Q: What does r2SCAN with HSE06 band edges give for a niobium-on-gallium substitution (Nb(Ga)) in luzonite Ga0.75Al0.25As (ordered structure, atoms exchanged with the bulk elements) (remark: not checked against measurements)?
A: The E_form (EF at midgap) is 1.71 eV and the ground-state defect charge for EF − EV = Eg/2 is 0.00 e.

Task: estimate the HSE result for a zinc-on-titanium substitution (Zn(Ti)) in rhombohedral barium metatitanate (chemical potentials referenced to the elemental phases) (remark: a hybrid suits this metal reservoir poorly; not checked against measurements).
Answer: E_form (EF at midgap) 6.49 eV, ground-state defect charge for EF − EV = Eg/2 -2 e, formation energy (charge +2, Fermi level at VBM) 7.96 eV, formation energy (charge +1, Fermi level at VBM) 8.22 eV, formation energy (charge 0, Fermi level at VBM) 8.73 eV and formation energy (charge -2, Fermi level at VBM) 10.65 eV

Q: What does rev-vdW-DF2 with HSE06 band edges give for a scandium-on-zirconium substitution (Sc(Zr)) in orthorhombic lead(II) zirconate (chemical potentials referenced to the elemental phases) (remark: not checked against measurements)?
A: The E_form (EF at midgap) is 0.55 eV and the ground-state defect charge for EF − EV = Eg/2 is -1 e.

Task: estimate the r2SCAN+rVV10 with HSE06 band edges result for a calcium-on-cadmium substitution (Ca(Cd)) in wurtzite cadmium monosulfide (space group P63mc) (chemical potentials referenced to the elemental phases) (remark: not checked against measurements).
Answer: E_form (EF at midgap) -2.55 eV and ground-state defect charge for EF − EV = Eg/2 0.00 e

Task: estimate the r2SCAN with HSE06 band edges result for Zn on Al's site in GaAl3P4 (space group P-43m) (an ordered alloy, with the pure elements as reservoirs) (remark: not checked against measurements).
Answer: E_form (EF at midgap) 1.13 eV and ground-state defect charge for EF − EV = Eg/2 -1 e

Q: What does rev-vdW-DF2 with HSE06 band edges give for an argon interstitial defect (Ar(i)) in ordered Hf0.5Zr0.5O2 (space group Cmmm) (chemical potentials referenced to the elemental phases) (remark: a lower state may be missing; not checked against measurements)?
A: The E_form (EF at midgap) is 5.77 eV and the ground-state defect charge for EF − EV = Eg/2 is 0.00 e.

Task: estimate the r2SCAN+rVV10 with HSE06 band edges result for an iridium-on-aluminum substitution (Ir(Al)) in zinc-blende aluminium antimonide (under the most favourable growth conditions for the dopant, Δμ_Ir = -1.59 eV and Δμ_Al = -0.48 eV relative to the elemental phases) (remark: not checked against measurements).
Answer: E_form (EF at midgap) 3.71 eV

Task: estimate the rev-vdW-DF2 with HSE06 band edges result for a phosphorus interstitial defect (P(i)) in Bi3SbTe6 (space group R-3m) (ordered structure, atoms exchanged with the bulk elements) (remark: a lower state may be missing; not checked against measurements).
Answer: E_form (EF at midgap) 1.94 eV and ground-state defect charge for EF − EV = Eg/2 1 e